Calculated properties

Within MACE-MPA-0 (machine-learned potential), GeHf$_2$C$_3$ (P3m1, no. 156) (remark: without LO-TO splitting) is found to have a highest optical phonon frequency at Γ of 594 cm⁻¹.